Au2CuAl (P4/mmm) | r²SCAN-L | volume per atom 16 Å³ per atom
Ag2AuCs4CuTe4 (Imm2) | DFT (r2SCAN) | volume per atom 37 Å³ per atom